Simulation summary

PET-OMat-S (machine-learned potential) predicts that the (100) CdHg$_4$S$_5$ surface [Imm2] (4.2 Å thick layer) has a surface energy per unit area of 0.1 J/m^2.
PET-OMat-S (machine-learned potential) predicts that the (100) Ti$_3$NbN$_4$ surface [I4/mmm] (10.7 Å thick layer) has a surface energy per unit area of 1.0 J/m^2.
MACE-MPA-0 (machine-learned potential) gives the (010) NbWB$_2$ surface [Amm2] (4.8 Å thick layer) a surface energy per unit area of 3.3 J/m^2.
MACE-MPA-0 (machine-learned potential) predicts that the (110) AlTaO$_4$ surface [I4$_1$md] (6.9 Å thick layer) has a surface energy per unit area of 1.1 J/m^2.